PBE0-D3(BJ)//ωB97X-D3(BJ) predicts that the gas-phase protolysis Ti(N(CH3)2)2Cl2 + HI → Ti(N(CH3)2)Cl2I + HN(CH3)2 (remark: the same calculation in ωB97M-V missed its lab check on transition metals' reaction enthalpies) has a ΔHr(T = 298 K) of -43.6 kJ/mol. PBE0-D3(BJ)//ωB97X-D3(BJ) gives gas-phase Rh(hfac)(CO)2 + N2H4 ⟶ Rh(NH2NH)(CO)2 + Hhfac (Hhfac: hexafluoroacetylacetone (enol), hfac: hexafluoroacetylacetonate) (remark: the same calculation in ωB97M-V missed its lab check on transition metals' reaction enthalpies) a ΔHr(T = 298 K) of 68.4 kJ/mol. r²SCAN-D4//ωB97X-D3(BJ) predicts that the gas-phase ligand-exchange reaction RuCl2(CO)3 + Al(CH3)3 → Ru(CH3)Cl(CO)3 + Al(CH3)2Cl (remark: not checked against measurements) has a ΔHr(T = 298 K) of -80.2 kJ/mol. ωB97M-V//ωB97X-D3(BJ) predicts that Al(CH3)2F + HF → Al(CH3)F2 + CH4 (gas-phase protonolysis) has a ΔHr(T = 298 K) of -184.5 kJ/mol, a reaction free energy ΔG at 100 °C and 1 bar of -178.0 kJ/mol, a reaction free energy ΔG at 200 °C and 1 bar of -176.3 kJ/mol, a reaction free energy ΔG at 300 °C and 1 bar of -174.4 kJ/mol and a reaction free energy ΔG at 400 °C and 1 bar of -172.3 kJ/mol.